Computed values

- Ti₄ZnN₂ (Cmcm), (011) surface plane: r2SCAN meta-GGA γ_surf 2.23 J/m^2
- K₄Li₃Tl₂Ga₃F₁₈ (P3̄m1), (101̄1) surface plane: r2SCAN meta-GGA γ_surf 0.46 J/m^2
- CuMgZnTe₃ (C2/m), (010) surface plane: r2SCAN+rVV10 (remark: perhaps lowered by a distortion) γ_surf 0.46 J/m^2
- AlSbO3 (P6322), (0001) surface: r2SCAN+rVV10 γ_surf 0.13 J/m^2